DFT results

TiOBr (Pmmn), (001) face, outermost layer Br, subsurface Ti, from the bulk band edges; r2SCAN+U+rVV10; ionization energy 5.90 eV
GaAl2P3 (Cc), (010) face, outermost layer GaAlP2, subsurface Al2P2, from the bulk band edges; r²SCAN; ionization energy 5.80 eV
Ba2CrNbO6 (P6_3/mmc), (10-10) face, outermost layer a half-occupied layer of O, subsurface Ba3Nb2O2, from the bulk band edges; r2SCAN+U; ionization energy 5.22 eV
Mg2HgZnSe4 (I-42m), (110) face, outermost layer HgZnSe2, subsurface Se, from the bulk band edges; r2SCAN+rVV10; ionization energy 6.39 eV
K2SnCl4·H2O (Pnma), (011) face, outermost layer K, subsurface ClH, from the bulk band edges; HSE; ionization energy 6.14 eV
CdAl4O7 (C2/c), (110) surface, ending in O over Al, from the bulk band edges; HSE; ionization energy 7.77 eV
Zn3GaAlSe6 (R3), (11-20) face, outermost layer Se (out of Zn2Se3), subsurface Zn, from the bulk band edges; r²SCAN; ionization energy 6.03 eV
ZrMo2O8 (P-31c), (0001) face, outermost layer 3 O, subsurface 3 Mo, from the bulk band edges; r2SCAN+rVV10; ionization energy 9.12 eV
BaAg6F12 (R-3m), (0001) face, outermost layer BaAg6F12, subsurface BaAg6F12, from the bulk band edges; HSE; ionization energy 6.17 eV
Cu2CdSiSe3S (Cm), (001) face, outermost layer a half-occupied layer of Cu, subsurface Se, from the bulk band edges; r²SCAN; ionization energy 4.94 eV
Y7ScO12 (C2/c), (001) surface, ending in Y over Y2O6, from the bulk band edges; r²SCAN; ionization energy 4.94 eV
MgBeS2 (I-42d), (101) surface, ending in half a plane of S over Mg, from the bulk band edges; r²SCAN; ionization energy 6.59 eV
Bi13O20 (I23), (110) face, outermost layer a half-occupied layer of Bi, subsurface 3 O, from the bulk band edges; HSE; ionization energy 5.35 eV
Ag3Hf2F14 (P-1), (110) face, outermost layer F, subsurface Ag, from the bulk band edges; HSE; ionization energy 9.28 eV
Sc2S3 (Fddd), (001) face, outermost layer ScS2, subsurface Sc2S2, from the bulk band edges; HSE; ionization energy 5.86 eV
double perovskite Sr2YRuO6, (10-1) face, outermost layer O, subsurface O and O, from the bulk band edges; HSE; ionization energy 6.32 eV
monoclinic Cu2SiS3, (201) face, outermost layer S, subsurface Si (out of SiS), S (out of CuS) and Cu, from the bulk band edges; HSE; ionization energy 5.79 eV
Ge4SeS3 (Pm), (103) surface, ending in GeSeS over Ge, from the bulk band edges; r2SCAN+rVV10; ionization energy 4.94 eV
GdAlO3 (R-3c), (10-14) face, outermost layer O, subsurface GdAlO, from the bulk band edges; r²SCAN; ionization energy 7.14 eV
Ga2TeSe4 (I4/m), (110) face, outermost layer a half-occupied layer of Te, subsurface Se, from the bulk band edges; r2SCAN+rVV10; ionization energy 5.38 eV
MgZn2BeO4 (I-42m), (110) face, outermost layer MgBeO2, subsurface O, from the bulk band edges; HSE; ionization energy 6.82 eV
C12H12Dy2N2O16 (P-1), (10-1) face, outermost layer H (out of HO), subsurface H (out of DyH), a half-occupied layer of O, H, O, a half-occupied layer of O, Dy (out of DyH), 2 C, O (out of HO) and H, from the bulk band edges; r2SCAN+rVV10 (remark: 4f levels left out); ionization energy 7.16 eV
Bi3TaO7 (C222_1), (001) face, outermost layer O, subsurface O and BiTa, from the bulk band edges; r²SCAN; ionization energy 5.87 eV
CdInSbTe (R3m), (01-18) surface, ending in CdInSbTe over CdInSbTe, from the bulk band edges; HSE; ionization energy 5.08 eV